{"formula": "In(C6H15NO3)(H2O)3³⁺ (aq)", "case": "capped octahedral, singlet, ligand bound by 3 alcohol OH and 1 amine N, protonated at coordinated alcohol O ×3; ligand, in any protonation state: triethanolamine", "xc": "ωB97M-V/SMD//B3LYP-D4 with no outer waters", "lowest Wiberg bond order from In to the ligand's alcohol OH": 0.28, "highest Wiberg bond order from In to the ligand's alcohol OH": 0.29, "Wiberg index of the indium–amine nitrogen bond": 0.35, "In–OH2 Wiberg bond index": 0.29}